DFT results

Calculations on the Y-Pd-Al compound YPd6Al [P4/mmm] with GGA-PBEsol (remark: without LO-TO splitting) yield an ω_max(Γ) of 243 cm⁻¹. Calculations on Pb3Ge4 [R-3m] with r2SCAN meta-GGA yield a formation energy per atom of 0.20 eV/atom. With SCAN, we obtain for the Pt-Co-Al compound PtCo3Al4 [P4/mmm] (remark: doubtful: it includes the strain energy of another functional's geometry) a formation energy per atom of -0.77 eV/atom. With TM, we obtain for Sc2Te (scandium telluride) [P4/nmm] a formation energy per atom of -0.78 eV/atom. With GGA-PBEsol, we obtain for Ba2HFCl2 [P-4m2] (remark: without LO-TO splitting) an ω_max(Γ) of 835 cm⁻¹. With HSE06+D3, we obtain for SiAsS [P-1] (+2.4% uniaxial strain along [100], other dimensions held) a calculated band gap of 1.88 eV. Calculations on Y3AlN (yttrium aluminum nitride) [Pm-3m] ((111)-plane biaxial strain: -0.8%) with BLYP yield a calculated band gap of 0.00 eV. Calculations on Ag2CdSiSeTe3 [Cm] ((100)-plane biaxial strain: -2.4%) with PET-OMat-S (machine-learned potential) yield a lowest zone-center optical phonon frequency (negative if imaginary) of 22.34 cm⁻¹. With GGA-PBEsol, we obtain for Mn2InGa [P4/mmm] a lattice parameter a of 2.813 Å, a c-axis lattice parameter of 7.283 Å, a calculated density of 8.485 g/cc and a mean nearest-neighbor separation of 2.629 Å. Calculations on B4P3Sb [P3m1] (uniaxial strain ∥ [1-100]: +1%) with DFT-LDA yield a cell volume per atom of 12.9 Å3/atom. Calculations on BaCaPtO3 [C2/m] with MACE-MPA-0 (machine-learned potential) yield a formation energy per atom of -2.12 eV/atom. Calculations on CdHfAs2 [R-3m] with HSE06 hybrid DFT yield a calculated band gap of 0.00 eV. With r2SCAN meta-GGA, we obtain for Ca3Cd2Sb4 [C2/m] a lowest zone-center optical phonon frequency (negative if imaginary) of 43.86 cm⁻¹. With r2SCAN+D3(BJ), we obtain for InGaSSe [P3m1] ((0001)-plane biaxial strain: -1.5%) a lattice parameter a of 3.742 Å, a c-axis lattice parameter of 8.211 Å, a calculated density of 4.929 g/cc, a mean nearest-neighbor separation of 2.483 Å, a smallest first-neighbour distance of selenium of 2.585 Å and a maximum first-shell Se–neighbour separation r_max of 2.585 Å. Calculations on Ga7N3Sb2As2 [P1] with r2SCAN meta-GGA yield a formation energy per atom of -0.17 eV/atom. With r2SCAN meta-GGA, we obtain for CsCuC2 (cesium copper carbide) [P4/mmm] a calculated density of 3.242 g/cc, a mean nearest-neighbor separation of 1.943 Å, a lattice parameter a of 4.798 Å, a c-axis lattice parameter of 4.905 Å and an average of the 8 shortest interatomic distances from the Cs site of 3.450 Å. With DFT-LDA, we obtain for KTlS (potassium thallium sulfide) [P3m1] a static relative permittivity of 9.7. Calculations on MgTe [R3m] with B3LYP yield a calculated band gap of 3.72 eV. Experimentally, MgTe (phase not stated) has a band gap of 3.6 eV. With r2SCAN meta-GGA, we obtain for zinc-blende lutetium nitride an isotropic average of the lattice thermal conductivity tensor at 300 K of 85.61 W/m·K and an isotropic average of the lattice thermal conductivity tensor at 300 K in the absence of isotopic disorder of 85.69 W/m·K. With HSE06 hybrid DFT, we obtain for Mg2V2O7 [P-1] (+0.8% uniaxial strain along [100]) a calculated band gap of 4.30 eV. Calculations on the Ti-Nb-Ru compound Ti2Nb2Ru [I4/mmm] with DFT-LDA yield a calculated band gap of 0.00 eV. Calculations on trirutile-type magnesium tantalate ((001)-plane biaxial strain: -1.5%) with r2SCAN meta-GGA (remark: without LO-TO splitting) yield an ω_max(Γ) of 913 cm⁻¹. Calculations on In5GaSe6 [Cm] with HSE06+D3(BJ) yield an electron band mass of 0.18 m₀. With r2SCAN meta-GGA, we obtain for Au2CdZn3AlGaS8 [P1] a static relative permittivity of 9.4.